First-principles data

r²SCAN+rVV10 predicts that tetragonal SrTiO3(001) with SrO termination, initially bare, after uptake of 5.0 HCl/nm² (1.21 nm² cell) (remark: a rebuilt layer, which a real surface needn't reach) has a mean net atomic charge (Bader) of added Cl with 3 Sr neighbours of -0.82 e and a mean bonded Cl-Sr interatomic distance, added Cl attached to 3 Sr of 2.905 angstrom.

r²SCAN+rVV10 predicts that bromine-modified amorphous Al2O3 (bare starting surface, 5.4 substitutions/nm², each replacing one O with 2 Br) (1.11 nm² cell) (remark: a rebuilt layer, which a real surface needn't reach; one patch of a glass that a learned potential made; the slab may be too thin) has a mean net atomic charge (Bader) of added Br with 1 Al neighbours of -0.79 e and a mean bonded Br-Al interatomic distance, added Br attached to 1 Al of 2.251 angstrom.